DFT results

ilmenite-type NiTiO₃, substitutional bismuth impurity at the titanium site, substitution level 1/8
functional: r²SCAN+rVV10
remark: not the ground state
net spin moment of the cell: 17 μB
largest spin moment on one atom: 1.671 μB

SrCuSF [P4/nmm], Bi substituting for S, 1 in 8
functional: r²SCAN
remark: doubtful
net spin moment of the cell: 0.333 μB
largest spin moment on one atom: 0.056 μB

zinc blende MgSe, substitutional bismuth impurity at the selenium site, substitution level 1/27
functional: PBEsol
net spin moment of the cell: 1 μB
largest spin moment on one atom: 0.305 μB

Mg₂YBiO₆ [No. 146], neutral yttrium vacancy, 40-atom host supercell
functional: r²SCAN+D3(BJ)-ATM
net spin moment of the cell: 3 μB
largest spin moment on one atom: 0.727 μB

TlGaO₂ [No. 46], substitutional magnesium impurity at the thallium site, substitution level 1/8
functional: r²SCAN
net spin moment of the cell: 1 μB
largest spin moment on one atom: 0.090 μB

roquesite (CuInS₂), substitutional zirconium impurity at the copper site, substitution level 1/8
functional: r²SCAN
remark: doubtful: the moment doesn't fit the electron count, so bands are partly filled on this k-mesh
net spin moment of the cell: 2.021 μB
largest spin moment on one atom: 0.875 μB

h-BaTiO₃, substitutional ruthenium impurity at the titanium site (site 1 of 2), substitution level 1/6
functional: mBEEF
net spin moment of the cell: 2 μB
largest spin moment on one atom: 1.451 μB

ZnAl2Te4 [I-4], Pb substituting for Al (site 2 of 2), 1 in 10
functional: r²SCAN
net spin moment of the cell: 0.995 μB
largest spin moment on one atom: 0.118 μB

RbGeFBr₂ [No. 11], substitutional indium impurity at the germanium site, substitution level 1/6
functional: PBEsol
net spin moment of the cell: 1 μB
largest spin moment on one atom: 0.140 μB

pseudowollastonite-type SrSiO₃, substitutional niobium impurity at the silicon site (site 2 of 2), substitution level 1/6
functional: r²SCAN
net spin moment of the cell: 1 μB

AgNCO [No. 11], substitutional bismuth impurity at the carbon site, substitution level 1/8
functional: r²SCAN+rVV10
net spin moment of the cell: 1 μB
largest spin moment on one atom: 0.639 μB

ScPS₄, substitutional tin impurity at the scandium site in a sheet, substitution level 1/6
functional: r²SCAN+rVV10
net spin moment of the cell: 1 μB
largest spin moment on one atom: 0.214 μB

wurtzite-derived MgGeN₂, substitutional vanadium impurity at the germanium site, substitution level 1/8
functional: OFR2
net spin moment of the cell: 1 μB
largest spin moment on one atom: 0.894 μB

SrCaSn2O6 [Pmn21], N substituting for O (site 4 of 4), 1 in 24
functional: PBEsol
remark: doubtful: the cell isn't fully relaxed
net spin moment of the cell: 1 μB
largest spin moment on one atom: 0.664 μB

CdSiN₂ [No. 122], substitutional boron impurity at the silicon site, substitution level 1/8
functional: LDA
remark: doubtful: the moment doesn't fit the electron count, so bands are partly filled on this k-mesh
net spin moment of the cell: 0.648 μB
largest spin moment on one atom: 0.060 μB

SrCrO4 [I41/a], V substituting for Cr, 25% V
functional: BEEF-vdW
net spin moment of the cell: 1 μB
largest spin moment on one atom: 0.189 μB